Crystal & Case & Method & Bader charge of the K atom (defect charge +1) [e] & Bader charge of the K atom (defect charge 0) [e] \\
\hline
tetragonal zirconium dioxide & $\mathrm{K_{i}}$ center & DFT-r2SCAN & 0.69 & 0.60 \\